Simulation summary

Q: What does r2SCAN give for tetragonal Zr2RuSi2 (#127)?
A: The DOS within ~0.2 eV of EF is 0.339 states/eV per atom.

Q: What does HSE06 give for hexagonal La2GaSi2Ge (#187)?
A: The DOS within ~0.2 eV of EF is 0.533 states/eV per atom.

Task: estimate the TM result for BaPtCuZn (R3m).
Answer: DOS within ~0.2 eV of EF 0.442 states/eV per atom

Q: What does HSE06 give for tetragonal LaPtN (#131)?
A: The DOS within ~0.2 eV of EF is 0.199 states/eV per atom.

Task: estimate the vdW-DF3-opt1 result for HfTiBS (R3m).
Answer: DOS within ~0.2 eV of EF 0.466 states/eV per atom and Fermi velocity averaged over the Fermi surface 3.710 10⁵ m/s

Q: What does HSE06 give for Co2NbSi2 (I4/mmm) (+1.6% biaxial strain in the (100) plane)?
A: The DOS within ~0.2 eV of EF is 0.341 states/eV per atom, the strain energy per atom is 8.332 meV/atom and the half-trace of the in-plane stress tensor (compression negative) is 6.464 GPa.

Q: What does PBEsol give for tetragonal AlCdPt2In2 (#115) (at the lattice parameters of MgCdPt2In2)?
A: The DOS within ~0.2 eV of EF is 0.378 states/eV per atom.

Q: What does rev-vdW-DF2 give for trigonal Ti3S2Se2Te2 (#156)?
A: The DOS within ~0.2 eV of EF is 0.396 states/eV per atom.

Q: What does PBEsol give for rhombohedral Sn2TiSe6 (#148)?
A: The DOS within ~0.2 eV of EF is 0.395 states/eV per atom.

Task: estimate the r2SCAN result for cubic MgAg4Sn (#216) (at the lattice parameters of MgCu4Sn).
Answer: DOS within ~0.2 eV of EF 0.124 states/eV per atom

Q: What does rSCAN give for cubic ZrGe (#225)?
A: The DOS within ~0.2 eV of EF is 0.221 states/eV per atom and the Fermi velocity averaged over the Fermi surface is 5.016 10⁵ m/s.

Task: estimate the HSE06 result for trigonal Ti2MoVN4 (#156) (at the lattice parameters of Cr2MoVN4).
Answer: DOS within ~0.2 eV of EF 0.432 states/eV per atom

Q: What does HSE06 give for trigonal ScPd2Zn2 (#164)?
A: The DOS within ~0.2 eV of EF is 0.447 states/eV per atom.

Task: estimate the HISS+SOC result for orthorhombic Y2ZnSb (#38).
Answer: DOS within ~0.2 eV of EF 0.505 states/eV per atom and Fermi velocity averaged over the Fermi surface 4.301 10⁵ m/s

Q: What does TM give for tetragonal Zn3Ir (#139)?
A: The DOS within ~0.2 eV of EF is 0.316 states/eV per atom and the Fermi velocity averaged over the Fermi surface is 6.601 10⁵ m/s.

Q: What does r2SCAN+SOC give for orthorhombic TaW3Mo4 (#47) (at the lattice parameters of TaV3Mo4) (remark: doubtful)?
A: The DOS within ~0.2 eV of EF is 0.449 states/eV per atom.

Q: What does SCAN give for trigonal CGe5Si2 (#156)?
A: The DOS within ~0.2 eV of EF is 0.071 states/eV per atom.

Task: estimate the r2SCAN+rVV10 result for orthorhombic MnNiIrPt (#47).
Answer: DOS within ~0.2 eV of EF 0.885 states/eV per atom, Fermi velocity averaged over the Fermi surface 3.367 10⁵ m/s, spin polarization near EF 36.29 % and largest local spin magnetic moment μ_spin 3.589 μ_B

Q: What does LDA give for C54 TiSi2?
A: The DOS within ~0.2 eV of EF is 0.374 states/eV per atom.

Task: estimate the HSE06 result for tetragonal MgNb2Ni3 (#123).
Answer: DOS within ~0.2 eV of EF 0.459 states/eV per atom

Task: estimate the PBEsol+SOC result for orthorhombic SnVGe2 (#26) (remark: doubtful).
Answer: DOS within ~0.2 eV of EF 0.737 states/eV per atom

Task: estimate the r2SCAN result for trigonal CoAuSn2 (#164).
Answer: DOS within ~0.2 eV of EF 0.526 states/eV per atom, Fermi velocity averaged over the Fermi surface 6.544 10⁵ m/s, orientationally averaged unscreened plasma frequency 5.921 eV, in-plane Drude plasma frequency 6.775 eV, c-axis Drude plasma frequency 3.654 eV and ρ × λ (directional average) 10.31 10⁻¹⁶ Ω m²

Q: What does PBEsol give for cubic NbC (biaxially strained by +2% in the (110) plane)?
A: The DOS within ~0.2 eV of EF is 0.372 states/eV per atom, the Fermi velocity averaged over the Fermi surface is 7.897 10⁵ m/s, the orientationally averaged unscreened plasma frequency is 7.383 eV, the ρ × λ (directional average) is 7.282 10⁻¹⁶ Ω m² and the half-trace of the in-plane stress tensor (compression negative) is 11.96 GPa.

Task: estimate the SCAN result for rhombohedral Ag2InSnSb2 (#160) (-1.5% strain applied along the [0001] axis).
Answer: DOS within ~0.2 eV of EF 0.368 states/eV per atom

Q: What does LDA give for Ba2IrNiO6 (Fm-3m) (+3% biaxial strain in the (001) plane)?
A: The DOS within ~0.2 eV of EF is 1.375 states/eV per atom, the largest local spin magnetic moment μ_spin is 0.000 μ_B and the spin polarization near EF is 17.97 %.

Task: estimate the LDA result for tetragonal Ba2GaO4 (#139).
Answer: DOS within ~0.2 eV of EF 1.165 states/eV per atom

Q: What does BEEF-vdW give for YRh3Al2 (P6/mmm)?
A: The DOS within ~0.2 eV of EF is 0.561 states/eV per atom.

Task: estimate the BEEF-vdW result for orthorhombic Ti5Pt3 (#65).
Answer: DOS within ~0.2 eV of EF 1.411 states/eV per atom

Q: What does HSE03 give for orthorhombic Zr2AuZn (#65)?
A: The DOS within ~0.2 eV of EF is 0.692 states/eV per atom and the Fermi velocity averaged over the Fermi surface is 5.615 10⁵ m/s.

Q: What does rVV10 give for tetragonal YScTa (#107)?
A: The DOS within ~0.2 eV of EF is 1.183 states/eV per atom and the Fermi velocity averaged over the Fermi surface is 2.709 10⁵ m/s.

Q: What does r2SCAN give for tetragonal Sr2Pt2GaGe (#99)?
A: The DOS within ~0.2 eV of EF is 0.644 states/eV per atom.

Q: What does r2SCAN-L give for tetragonal SrAg2GaSi (#107)?
A: The DOS within ~0.2 eV of EF is 0.378 states/eV per atom.